C13H14N4OS (P21) / r²SCAN+rVV10 / mean Bader basin volume (C): 9.4 Å³ / mean Bader basin volume (H): 6.2 Å³ / mean Bader basin volume (O): 17.3 Å³ / mean Bader basin volume (N): 13.2 Å³ / mean Bader basin volume (S): 26.0 Å³
CsRbMoS4 (P21/m) / r²SCAN+rVV10 / mean Bader basin volume (Cs): 37.5 Å³ / mean Bader basin volume (Rb): 27.0 Å³ / mean Bader basin volume (Mo): 14.5 Å³ / mean Bader basin volume (S): 34.9 Å³
Pd2PtAg2Au2 (C2/m) / r2SCAN meta-GGA / mean Bader basin volume (Pd): 15.5 Å³ / mean Bader basin volume (Pt): 17.9 Å³ / mean Bader basin volume (Ag): 14.8 Å³ / mean Bader basin volume (Au): 17.8 Å³
CuFe2S4 (R3m) / r2SCAN meta-GGA / mean Bader basin volume (Cu): 13.1 Å³ / mean Bader basin volume (Fe): 9.1 Å³ / mean Bader basin volume (S): 19.4 Å³
Pt6ZnGa8 (R-3) / r2SCAN meta-GGA / mean Bader basin volume (Pt): 21.4 Å³ / mean Bader basin volume (Zn): 11.6 Å³ / mean Bader basin volume (Ga): 13.0 Å³
Sc3Pd2Zn4 (C2/m) / r2SCAN meta-GGA / mean Bader basin volume (Sc): 11.7 Å³ / mean Bader basin volume (Pd): 21.1 Å³ / mean Bader basin volume (Zn): 19.0 Å³
double perovskite Y2NiMnO6 / r²SCAN+U / mean Bader basin volume (Y): 11.9 Å³ / mean Bader basin volume (Ni): 8.3 Å³ / mean Bader basin volume (Mn): 6.6 Å³ / mean Bader basin volume (O): 11.6 Å³
Er2(CO3)3 (I213) / r2SCAN meta-GGA / mean Bader basin volume (Er): 12.7 Å³ / mean Bader basin volume (C): 3.2 Å³ / mean Bader basin volume (O): 14.9 Å³
V12W3Mo (P4/mmm) / r2SCAN meta-GGA / mean Bader basin volume (V): 11.9 Å³ / mean Bader basin volume (W): 20.4 Å³ / mean Bader basin volume (Mo): 18.7 Å³
Sr3Rh2 (Cmmm) / r2SCAN meta-GGA / mean Bader basin volume (Sr): 28.3 Å³ / mean Bader basin volume (Rh): 34.5 Å³
C4H5N3O5 (P-1) / r²SCAN+rVV10 / mean Bader basin volume (C): 7.1 Å³ / mean Bader basin volume (H): 2.4 Å³ / mean Bader basin volume (O): 16.3 Å³ / mean Bader basin volume (N): 11.3 Å³
CsCeTeSe (P-3m1) / r²SCAN+rVV10 / mean Bader basin volume (Cs): 39.7 Å³ / mean Bader basin volume (Ce): 22.6 Å³ / mean Bader basin volume (Te): 49.2 Å³ / mean Bader basin volume (Se): 41.0 Å³
NaCuHf2Se5 (Cmcm) / r2SCAN meta-GGA / mean Bader basin volume (Na): 10.1 Å³ / mean Bader basin volume (Cu): 13.6 Å³ / mean Bader basin volume (Hf): 13.1 Å³ / mean Bader basin volume (Se): 32.7 Å³
BaCrWO6 (C2) / r²SCAN+U / mean Bader basin volume (Ba): 25.4 Å³ / mean Bader basin volume (Cr): 6.9 Å³ / mean Bader basin volume (W): 8.7 Å³ / mean Bader basin volume (O): 15.0 Å³
LaRu2RhB2 (Cmmm) / r2SCAN meta-GGA / mean Bader basin volume (La): 18.3 Å³ / mean Bader basin volume (Ru): 15.5 Å³ / mean Bader basin volume (Rh): 15.8 Å³ / mean Bader basin volume (B): 8.1 Å³
MnCuAl2 (P4/mmm) / r2SCAN meta-GGA / mean Bader basin volume (Mn): 15.6 Å³ / mean Bader basin volume (Cu): 17.6 Å³ / mean Bader basin volume (Al): 10.1 Å³
Ce5C6Br3 (C2/m) / r2SCAN meta-GGA / mean Bader basin volume (Ce): 20.3 Å³ / mean Bader basin volume (C): 14.5 Å³ / mean Bader basin volume (Br): 36.8 Å³
La3Cu2Ga4 (Cm) / r2SCAN meta-GGA / mean Bader basin volume (La): 23.2 Å³ / mean Bader basin volume (Cu): 19.3 Å³ / mean Bader basin volume (Ga): 22.2 Å³
C10H7F3O3 (P-1) / r²SCAN+rVV10 / mean Bader basin volume (C): 8.7 Å³ / mean Bader basin volume (H): 5.5 Å³ / mean Bader basin volume (O): 15.3 Å³ / mean Bader basin volume (F): 14.8 Å³
CuNiS4 (C2/c) / r²SCAN+rVV10 / mean Bader basin volume (Cu): 13.6 Å³ / mean Bader basin volume (Ni): 11.9 Å³ / mean Bader basin volume (S): 20.4 Å³
Na2GaCrF8 (Cmmm) / r²SCAN+U / mean Bader basin volume (Na): 7.7 Å³ / mean Bader basin volume (Ga): 6.8 Å³ / mean Bader basin volume (Cr): 7.8 Å³ / mean Bader basin volume (F): 14.9 Å³
CaMn2As2 (P-3m1) / r2SCAN meta-GGA / mean Bader basin volume (Ca): 14.1 Å³ / mean Bader basin volume (Mn): 14.8 Å³ / mean Bader basin volume (As): 32.0 Å³
CeCuGa3 (I4mm) / r2SCAN meta-GGA / mean Bader basin volume (Ce): 21.5 Å³ / mean Bader basin volume (Cu): 16.4 Å³ / mean Bader basin volume (Ga): 18.4 Å³
Pd3CrSe4 (P-43m) / r2SCAN meta-GGA / mean Bader basin volume (Pd): 21.7 Å³ / mean Bader basin volume (Cr): 10.7 Å³ / mean Bader basin volume (Se): 29.6 Å³
Rb3KVCl6 (R-3c) / r²SCAN+U+rVV10 / mean Bader basin volume (Rb): 27.3 Å³ / mean Bader basin volume (K): 20.5 Å³ / mean Bader basin volume (V): 11.6 Å³ / mean Bader basin volume (Cl): 32.9 Å³
KSr(NH2)3 (P21/c) / r2SCAN meta-GGA / mean Bader basin volume (K): 21.2 Å³ / mean Bader basin volume (Sr): 18.1 Å³ / mean Bader basin volume (N): 19.9 Å³ / mean Bader basin volume (H): 5.5 Å³
Sc3PtN (Pnma) / r2SCAN meta-GGA / mean Bader basin volume (Sc): 10.8 Å³ / mean Bader basin volume (Pt): 35.6 Å³ / mean Bader basin volume (N): 14.2 Å³
Sc2RhSn6 (Cmmm) / r2SCAN meta-GGA / mean Bader basin volume (Sc): 13.1 Å³ / mean Bader basin volume (Rh): 20.4 Å³ / mean Bader basin volume (Sn): 26.6 Å³
Sr2IrB10 (Pbam) / r2SCAN meta-GGA / mean Bader basin volume (Sr): 15.9 Å³ / mean Bader basin volume (Ir): 18.7 Å³ / mean Bader basin volume (B): 9.2 Å³
Na2Li(NH2)3 (P42/m) / r2SCAN meta-GGA / mean Bader basin volume (Na): 9.0 Å³ / mean Bader basin volume (Li): 3.1 Å³ / mean Bader basin volume (N): 19.5 Å³ / mean Bader basin volume (H): 4.1 Å³
BaSc2S3 (P-3m1) / r2SCAN meta-GGA / mean Bader basin volume (Ba): 26.0 Å³ / mean Bader basin volume (Sc): 11.0 Å³ / mean Bader basin volume (S): 27.0 Å³
Y3TeO7 (Cmcm) / r2SCAN meta-GGA / mean Bader basin volume (Y): 12.6 Å³ / mean Bader basin volume (Te): 11.1 Å³ / mean Bader basin volume (O): 14.4 Å³